Calculations on N_O-Hf_Al in theta-aluminium oxide (C2/m) (in its lowest form at each charge) with HSE06 hybrid DFT (remark: not checked against measurements) yield a charge-state -1 relaxation volume, Fermi level pinned to the valence band edge of 14.5 Å3 and a defect relaxation volume in charge state -1 at E_F = E_CBM of 7.2 Å3.
With r2SCAN meta-GGA, we obtain for Zn_Al-C_N in aluminium nitride (in its lowest form at each charge) (remark: not checked against measurements) a charge-state -1 relaxation volume, Fermi level pinned to the valence band edge of 7.2 Å3, a defect relaxation volume in charge state -1 at E_F = E_CBM of 0.4 Å3, a gradient of formation energy against tensile biaxial strain, (001) plane, charge -1, p-type limit (E_F at VBM) of -309 meV/% and a first derivative of the defect formation energy with respect to tensile strain, [100] uniaxial stress, q = -1, Fermi level pinned at the top of the valence band of -110 meV/%.